Calculated properties

PET-OMat-S (machine-learned potential) gives ZrN (P63/mmc) (-1.5% biaxial strain in the (0001) plane) (remark: without LO-TO splitting) a highest phonon wavenumber at q = 0 (without LO–TO splitting) of 626 cm-1.